Calculated properties

When O2 Se1 [Fm-3m] is calculated with PBEsol+D3(BJ) (remark: doubtful: it includes the strain energy of another functional's geometry), the energy relative to the P1 phase is 484.5 meV/atom.

When AlSe2 [Pa-3] is calculated with DFT-LDA (remark: doubtful: it includes the strain energy of another functional's geometry), the energy relative to the P1 phase is 49.02 meV/atom.

We ran DFT-LDA on stishovite (SiO2) [P4_2/mnm] (remark: doubtful: it includes the strain energy of another functional's geometry) and found that its energy relative to the P1 phase is -51.08 meV/atom.